DFT results

At the HSE06 (relaxed in HSE06) level, one added water molecule (whole or as two hydroxyls) in amorphous In-Ga oxide (In:Ga = 3:1) (at a site beside a void where it rests at charge 0 as two hydroxyls, with O bonded to Ga at 1.97 Å, In at 2.23 Å, In at 2.63 Å, and O bonded to Ga at 1.91 Å, In at 2.28 Å, Fermi level at the conduction band minimum, against water vapour) (remark: a learned potential made the glass; not checked against measurements, and a related check on crystals missed; without dispersion; one site in one model) shows a formation energy (charge 0) of -0.89 eV.
According to HSE06 on r2SCAN geometries, an O atom (bonded to 2 In and 2 Ga; 2.74 Å from the defect) at interstitial H (charge +1; as a hydroxyl; nearest metals Ga at 2.4 Å, In at 2.6 Å, In at 2.9 Å, Zn at 3.0 Å and Ga at 3.1 Å) in amorphous In-Ga-Zn-O (In:Ga:Zn = 2:3:1) (remark: such values missed their lab check; a learned potential made the glass; includes a lasting rearrangement of the glass) has a quadrupole coupling C_Q of ¹⁷O of 2.55 MHz.
At the PBEsol ΔSCF on r2SCAN+rVV10 geometries level, a surface Ru atom (bonded to 9 Ru, and to Zn of the adsorbate; level with the adsorbate-free surface's top heavy atom; one of 3 alike) beside reacted ZnMe2 (split into CH3Zn (on Ru) and CH3 (on Ru)) on clean Ru(0001) (coverage 0.99 per nm²) (remark: its lab check passed, but had no case like this; other products may be lower) shows a core-level Ru 3d5/2 binding energy (from the Fermi level, calibrated to one measured line) of 279.65 eV and a core-level Ru 3d5/2 binding-energy shift (relative to the substrate's own line) of -0.35 eV.
At the DFT-HSE06 level, a Pt-for-Zr substitution in ferroelectric orthorhombic zirconium oxide shows a distance from the Pt atom to its nearest neighbour, O (charge +2) of 1.83 Å, a displacement of the Pt atom from the lattice site (charge +2) of 0.37 Å, a distance from the Pt atom to its nearest neighbour, O (charge +1) of 1.92 Å, a displacement of the Pt atom from the lattice site (charge +1) of 0.36 Å, a distance from the Pt atom to its nearest neighbour, O (charge 0) of 1.98 Å and a displacement of the Pt atom from the lattice site (charge 0) of 0.36 Å.
At the r2SCAN-D4//ωB97X-D3(BJ) level, the dissociation of SiCl2(NH2)2 into SiCl(NH2)2 and Cl in the gas phase (remark: not checked against measurements) shows a bond dissociation energy at 0 K of 4.81 eV.
At the ωB97M-V/SMD//B3LYP-D4 level, the scission of the Si-N bond of Si(NH2)3-NHSi(OH)3 (a Si3N4 model cluster) by HF2⁻ in aqueous solution (3 further explicit waters, etchant at 1 mol/L, associative path) (remark: this method missed its lab check) shows an electronic energy of the reactant complex relative to the separated reactants of -84.9 kJ/mol, an electronic energy of the first transition state relative to the separated reactants (Si-F forms) of -56.9 kJ/mol, an electronic energy of the first intermediate relative to the separated reactants (adduct) of -107.4 kJ/mol, an electronic energy of the second transition state relative to the separated reactants (2 H transfers) of -56.7 kJ/mol, an electronic energy of the second intermediate relative to the separated reactants (adduct) of -114.7 kJ/mol and an electronic energy of the third transition state relative to the separated reactants (H transfer) of -81.3 kJ/mol.
At the PBEsol ΔSCF on r2SCAN+rVV10 geometries level, a surface Si atom (bonded to 4 Si; 0.8 Å below the surface's top heavy atom; one of 9 alike) of Si(111), with one H on each top Si atom shows a core-level Si 2p3/2 binding energy (from the vacuum level, calibrated to one measured line) of 104.14 eV and a core-level Si 2p3/2 binding-energy shift (relative to the substrate's own line) of 0.02 eV.
At the DFT-r2SCAN level, a Co-for-Al substitution in cubic aluminium phosphide (charge -1, 3 unpaired electrons) shows an on-site force constant of Co (in any direction) of 9.7 eV/Å².
According to ωB97X-D3(BJ), the product complex of the gas-phase ligand exchange Ir(acac)(CO)2 + BH3 → IrH(CO)2 + BH2OC(CH3)(CHC(CH3)(O)) (singlet; acac: acetylacetonate) has an entropy at 298 K and 1 bar relative to the separated reactants of -141.9 J/(mol K), a Ir-B distance (additional bond between the two reactants) of 2.79 Å, a Ir-B Mayer bond order (additional bond between the two reactants) of 0.15, a Ir-H distance (additional bond between the two reactants) of 1.77 Å, a Ir-H Mayer bond order (additional bond between the two reactants) of 0.25 and a total Hirshfeld charge on the first reactant's atoms of 0.07 e.
According to binary-encounter-Bethe (BEB) theory on Hartree-Fock orbitals with an ωB97M-V threshold, gaseous GaMe2(OMe) (name: methoxodimethylgallium) (remark: not checked against measurements) has a peak total electron-impact ionization cross section of 13.1 Å² and an electron energy at the peak of the ionization cross section of 80 eV.
At the HSE06 on r2SCAN+rVV10 geometries level, an unsupported ZnO(100) film (NaCl structure, Fm-3m, 6 cation layers) (bare) (remark: not checked against measurements; the k-mesh can miss a band edge) shows an ionisation energy (mean of both faces) of 5.84 eV, an electron affinity (mean of both faces) of 3.37 eV and a calculated band gap (counting any surface states) of 2.5 eV.
At the transition-state theory with Eckart tunneling on CCSD(T)//ωB97X-D3(BJ) level, the insertion reaction SiF4 + SiCl2 → SiCl2FSiF3 in the gas phase (remark: the same calculation in ωB97M-V missed its lab check on rates; may be far slower at low pressure) shows a log10 of the rate constant in cm³ molecule⁻¹ s⁻¹ (100 °C, high-pressure limit) of -26.8, a log10 of the rate constant in cm³ molecule⁻¹ s⁻¹ (200 °C, high-pressure limit) of -24.1, a log10 of the rate constant in cm³ molecule⁻¹ s⁻¹ (300 °C, high-pressure limit) of -22.3 and a log10 of the rate constant in cm³ molecule⁻¹ s⁻¹ (400 °C, high-pressure limit) of -21.0.
According to transition-state theory on RPBE//r2SCAN+rVV10, the reaction GeH4(g) → GeH3* + H* (dissociative adsorption; GeH3 goes to the Al rest atom and H to the Al adatom) at an adatom and the nearest rest atom (bare Al and bare Al) on clean (2×2)-reconstructed AlN(0001) with aluminum adatoms (1.00 nm² cell) (remark: r2SCAN+rVV10 missed its lab check on barriers; one fragment hasn't reached its own site) has a log10 of the rate of crossing the barrier in s⁻¹ (from the gas at 1 Torr, per free site, 1100 °C) of 2.1, a log10 of the rate of crossing the barrier in s⁻¹ (from the gas at 1 Torr, per free site, 1350 °C) of 2.3 and a log10 of the rate of crossing the barrier in s⁻¹ (from the gas at 1 Torr, per free site, 1600 °C) of 2.5.
According to DLPNO-CCSD(T)/CBS//B3LYP-D4 plus ωB97M-V/SMD solvation, Ge–H bond cleavage by H2O in the GeH2(SiH3)–H cluster model of SiGe in aqueous solution (3 further explicit waters, in pure water, direct path with no adduct) (remark: this method missed its lab check; the change with temperature is unreliable; ωB97M-V's barriers for Ge and SiGe are far above those from measured etch rates) has a log10 of the Eyring rate per bond in s⁻¹ (80 °C, in pure water) of -19.6 and a log10 of the Eyring rate per bond in s⁻¹ (160 °C, in pure water) of -15.1.
At the LAK on r2SCAN geometries level, an In atom (bonded to 5 O; 3.48 Å from the defect) at interstitial H (charge -1; as a hydroxyl; nearest metals Ga at 2.5 Å, In at 2.7 Å, Zn at 3.0 Å, In at 3.4 Å and In at 3.5 Å) in amorphous InGaZnO4 (cooled at 270 K/ps) (remark: such values missed their lab check, which had only other elements; a learned potential made the glass; it may ionize in a larger cell; metals trap two of the electrons, and in HSE06 such forms are almost never as stable as charge +1) shows a quadrupole coupling C_Q of ¹¹⁵In of 296 MHz.
According to ωB97M-V/SMD//B3LYP-D4, the splitting of the Si–O linkage of Si(NH2)2(OH)-OSiH3 (a molecular model of silicon oxynitride) by HF acting with the H3O⁺ cation in aqueous media (3 further explicit waters, etchant at 1 mol/L, its parts already together, associative path) (remark: this method missed its lab check) has an electronic energy of the product complex relative to the separated reactants of -186.1 kJ/mol.
At the rev-vdW-DF2 level, isolated Ni atom on substrate-free 1H-TaS2 single layer with a through-thickness S divacancy, one S atom missing from each face at the same lateral site (at the transition state for passing through) shows a distance from the sheet's mid-plane of 0.00 Å, a Bader charge of Ni of -0.66 e, a Hirshfeld moment of Ni of 0.00 μB, a net spin moment of 0 μB, a shortest Ni-Ta distance of 2.33 Å and a deformation energy of the sheet of 0.61 eV.
According to r2SCAN+rVV10, monoclinic (P21/c) ZrO2 with La on 3.12% of the cation sites, Ga on 3.12% of the cation sites and compensating vacancies on 1.56% of the O sites (stress-free, one quasi-random Zr30LaGaO63 cell) has an effective coordination number of La of 5.9, a mean bond length of La of 2.368 Å, an effective coordination number of Zr of 6.6, a mean bond length of Zr of 2.138 Å, an effective coordination number of Ga of 5.7 and a mean bond length of Ga of 2.026 Å.
According to transition-state theory with Eckart tunneling on ωB97M-V//ωB97X-D3(BJ), gas-phase ligand exchange between Ti(CH3)Cl3 and AlH3 to form TiHCl3 and AlH2(CH3) (remark: not checked against measurements; a lower saddle may exist; overstated, as the saddle lies below the reactants) has a log10 of the rate constant in cm³ molecule⁻¹ s⁻¹ (100 °C, high-pressure limit) of -14.3, a log10 of the rate constant in cm³ molecule⁻¹ s⁻¹ (200 °C, high-pressure limit) of -14.2, a log10 of the rate constant in cm³ molecule⁻¹ s⁻¹ (300 °C, high-pressure limit) of -14.0 and a log10 of the rate constant in cm³ molecule⁻¹ s⁻¹ (400 °C, high-pressure limit) of -13.9.
According to RPBE//rev-vdW-DF2, the bond scission of adsorbed Al(C2H5)I2 that gives AlI2* and C2H5* on the Al-terminated (110) surface of Al3Ti has an activation barrier from the adsorbed reactant of 0.39 eV and an energy of the transition state relative to the gas-phase reactant of -0.57 eV.
At the ωB97M-V//ωB97X-D3(BJ) level, the production of SH⁻ plus Al(SH)2 by dissociative attachment of a free electron to vapor-phase Al(SH)3 (remark: not checked against measurements) shows a thermochemical threshold energy at 0 K of 1.75 eV.
According to r2SCAN+rVV10, trisilylamine adsorbed on hydroxylated anatase TiO2(001), with 4.7 terminal OH per nm² (coverage 0.78 per nm², intact) (remark: the real surface's reconstruction is left out) has a shortest bond from adsorbate N to surface Ti of 2.26 Å, a shortest bond from adsorbate H to surface Ti of 1.93 Å, a shortest bond from adsorbate Si to surface O of 1.68 Å, a largest change in Si-N bond length on adsorption of 0.181 Å and a largest change in Si-H bond length on adsorption of 0.171 Å.
According to ωB97M-V/SMD//B3LYP-D4, Ge–Ge bond scission by aqueous HF2⁻ in Ge(SiH3)2(OH)-GeH3 (SiGe cluster model) (3 further explicit waters, etchant at 1 mol/L, direct path with no adduct) (remark: this method missed its lab check; ωB97M-V's barriers for Ge and SiGe are far above those from measured etch rates) has a gas-phase electronic part of the Gibbs energy barrier at 25 °C of 44.4 kJ/mol, a continuum solvation part of the Gibbs energy barrier at 25 °C of 42.3 kJ/mol, a zero-point part of the Gibbs energy barrier at 25 °C of -5.2 kJ/mol, a thermal enthalpy part of the Gibbs energy barrier at 25 °C of -0.2 kJ/mol and an entropic (-TΔS) part of the Gibbs energy barrier at 25 °C of 52.9 kJ/mol.
At the scalar-relativistic CCSD(T) level, a neutral Ca atom interacting with a neutral La atom in vacuum (lowest electronic state found, relative to the separate atoms) (remark: not checked against measurements; less sure, as one determinant describes the pair poorly) shows an interaction energy (2.2 Å apart) of 2.957 eV, an interaction energy (2.4 Å apart) of 1.671 eV and an interaction energy (2.8 Å apart) of 0.562 eV.
At the transition-state theory on optB88-vdW//r2SCAN+rVV10 (no better than guessing on published processes) level, the initial uptake of dichlorobis(cyclopentadienyl)hafnium after the inhibitor butanethiol (100 Pa; a layer with a one-molecule gap in each cell wherever it stays) on Cu(111) (clean) vs. a-SiO2 (4.1 OH nm⁻²) (precursor at 10 Pa) (remark: r2SCAN+rVV10 missed its lab check on sticking probabilities; first steps on ideal surfaces, not a film's selectivity; one patch of a glass that a learned potential made; the limits are for a further step that takes 1 s or no time; the reference surface relaxed to a lower form; the slab has a lower form; this approach missed its lab check on selectivity; uptake on Cu(111) is rough; uptake on SiO2 may be too low) shows a lower limit of log10 of the uptake rate on Cu(111) over that on SiO2 (150 °C) of -26.7, a lower limit of log10 of the uptake rate on Cu(111) over that on SiO2 (250 °C) of -22.7, a upper limit of log10 of the uptake rate on Cu(111) over that on SiO2 (150 °C) of -22.1 and a upper limit of log10 of the uptake rate on Cu(111) over that on SiO2 (250 °C) of -17.5.
At the DFT-r2SCAN level, Zr solute atom at an Re lattice site near the I2 SF on (0001) of rhenium (P63/mmc, no. 194) (remark: this method missed its lab check) shows a change in the fault energy per 1% of sites (estimated for a dilute random solution) of -53.6 mJ/m².
According to rev-vdW-DF2//r2SCAN+rVV10, the reaction Ti(NMe2)4 → Ti(NMe2)3* + NMe2* (Ti(NMe2)4 = tetrakis(dimethylamido)titanium) on clean W(110) (1.13 nm² cell) (remark: r2SCAN+rVV10 missed its lab check on barriers) has an activation barrier (from the adsorbed state) of 0.53 eV and a transition-state energy (relative to the separated reactants) of -2.76 eV.
At the rev-vdW-DF2 level, the band of the bend of NH bonded to two Si (the 2nd highest in wavenumber of 3 such; one mode per cell) at the reacting site after the step N-H* + SiMe2(NMe2)2 → N-SiMe2(NMe2)* + HNMe2 on β-Si3N4(0001) with 6.0 NH2/nm² and 6.0 NH/nm² (1.5 nm² cell) (remark: not checked against measurements; the product may have lower forms) shows an infrared intensity (per cell, field normal to the surface) of 0.0 km/mol.
According to HSE06 on r2SCAN geometries, an In atom (neighbours O at 2.09, 2.13, 2.14, 2.16 and 2.22 Å; nearest metal Zn at 2.96 Å; 4.01 Å from the defect) at interstitial H (charge 0; as H on metal; nearest metals Zn at 1.7 Å, Zn at 2.0 Å, Zn at 2.2 Å, Zn at 2.7 Å and Zn at 2.8 Å) in amorphous ternary oxide containing indium and zinc in a mole ratio of 1 to 3 (remark: a learned potential made the glass; the structure isn't a minimum in HSE06; this method's Ga and In couplings were 30 to 70% too small in two measured radicals; the isotropic part lacks core polarization; this form is never the stable one in HSE06) has an isotropic ¹¹⁵In hyperfine coupling of -47.9 MHz, a principal ¹¹⁵In hyperfine value (smallest in size) of -43.9 MHz, a principal ¹¹⁵In hyperfine value (middle in size) of -49.8 MHz and a principal ¹¹⁵In hyperfine value (largest in size) of -49.9 MHz.
At the PBE0-D3(BJ)//ωB97X-D3(BJ) level, the gas-phase dissociative ionization e⁻ + FeCpH(CO) → FeCp(CO) + H⁺ + 2 e⁻ (remark: not checked against measurements) shows a thermochemical threshold energy at 0 K of 15.73 eV.
According to one-shot HSE06 on r2SCAN+rVV10 orbitals and geometries, a free-standing (001) film of 6 cation layers cut from polar orthorhombic (Pca21) HfO2 (polar axis c, with 1 × (NH2⁻ added on the positive face and H⁺ added on the negative face) per 26 Å² cell) (remark: this method missed its lab check; sensitive to the arrangement of H; the k-mesh can miss a band edge) has an ionisation energy (from the bulk band edge, polarization's positive face) of 6.33 eV and an ionisation energy (from the bulk band edge, polarization's negative face) of 7.62 eV.
According to DFT-r2SCAN, Ti-doped layered hexagonal ZnO with charge-compensating cation vacancies (Ti on 2.08%, vacancies on 2.08% of cation sites), layers held flat (stress-free, one quasi-random Zn46TiO48 cell) (remark: not checked against measurements) has an energy relative to the wurtzite phase of 99.4 meV per formula unit.